| Compound | Space group | Method | Result |
|---|---|---|---|
| CsBa2NpI8 | P2/m | r2SCAN+U | net magnetic moment μ 0.33 μ_B/atom |
| CsVCl14 | C2 | HSE06 hybrid DFT | computed band gap 0.99 eV |